Simulation summary

crystal, symmetry, functional, plasma frequency [eV], rms Fermi velocity [×10⁵ m/s], resistivity times mean free path [×10⁻¹⁶ Ω m²], lowest plasma frequency [eV], highest plasma frequency [eV], resistivity times mean free path along best axis [×10⁻¹⁶ Ω m²]
rhombohedral LaMgAg4Al2, "R-3m, No. 166", DFT-r2SCAN, 5.14, 6.48, 13.1, 4.11, 5.58, 11.9